Crystal & Space group & System & Functional & Remark & Result & expt. \\
\hline
CdI2-type VCl2 & P-3m1 & - & r2SCAN+U+rVV10 & without LO-TO splitting & highest Γ-point phonon frequency 313 1/cm & - \\
Cu2O & Imma & n-type carriers & HSE06 + SOC & - & thermopower at 900 K for a doping level of 1e+18 cm⁻³ -378 μV/K; thermopower at 900 K for a doping level of 1e+19 cm⁻³ -222 μV/K; thermopower at 900 K for a doping level of 1e+20 cm⁻³ -85 μV/K & - \\
Tl3AsSe3 & R3m & - & r2SCAN and r2SCAN+rVV10 & signs depend on the cell's orientation & ionic contribution to the clamped EO tensor element r51 3.24 pm/V; ionic contribution to the clamped EO tensor element r33 2.16 pm/V; ionic contribution to the clamped EO tensor element r13 1.86 pm/V; ionic contribution to the clamped EO tensor element r22 -0.33 pm/V & - \\
HgCu2GeTe2Se2 & C2 & - & r2SCAN+rVV10 & - & average volume per atom 25.4 A^3/atom & - \\
KGdW2O8 & C2/c & at 300 K & r2SCAN & - & lattice thermal conductivity (kL) 2.4 W m-1 K-1; isotopically pure lattice thermal conductivity 2.4 W m-1 K-1; κph with boundary scattering for 100 nm grains 2.0 W m-1 K-1; thermal diffusivity of the lattice 1.0 mm²/s; isochoric volumetric heat capacity 2.35 MJ/(m³ K); heat-capacity-weighted phonon–phonon linewidth in per cent of frequency 2.0 & thermal conductivity 3.3 W/(m K) (298 K, undoped) \\
Y7LaO12 & I212121 & T = 300 K & r2SCAN & - & frequency at 50% cumulative lattice thermal conductivity for 100 nm grains 69 1/cm; frequency at 90% cumulative lattice thermal conductivity for 100 nm grains 175 1/cm & - \\
La2PN4 & Pnma & - & r2SCAN & has imaginary modes & softest phonon mode frequency (negative if unstable) -83 1/cm; maximum phonon wavenumber 961 1/cm & - \\
AuYBa2O6 & Fm-3m & - & r2SCAN & - & maximum phonon wavenumber 751 1/cm; average phonon frequency ⟨ω⟩ 293 1/cm; Debye temperature ΘD based on the mean phonon frequency ⟨ω⟩ 562 K; largest frequency gap in the phonon band structure 221 1/cm; zero-point energy 54.5 meV/atom; constant-volume specific heat (Cv, 298 K) 0.312 J/(g K) & - \\
TaInMn2O6 & R3 & T = 300 K & r2SCAN+U & - & median phonon MFP for thermal transport 60 nm; median heat-carrier speed 3.0 km s⁻¹; median τph (heat carriers) 14 ps & - \\
Ga10PdSr3O20 & C2/m & - & r2SCAN & - & strongest IR peak position 541 1/cm; intensity of the strongest infrared line 2480 km/mol; total infrared intensity 19612 km/mol; highest longitudinal-optic (LO) polar mode frequency 849 1/cm & - \\
MnZnAg2O4 & P2/m & - & r2SCAN+U & - & total magnetic moment per atom 0.00 μB per atom & - \\
Hf2La2O5S2 & I4/mmm & holes & HSE06 + SOC & - & thermopower at 600 K for a doping level of 1e+18 cm⁻³ 599 μV/K; thermopower at 600 K for a doping level of 1e+19 cm⁻³ 402 μV/K; thermopower at 600 K for a doping level of 1e+20 cm⁻³ 216 μV/K; thermopower at 600 K for a doping level of 1e+21 cm⁻³ 89 μV/K & - \\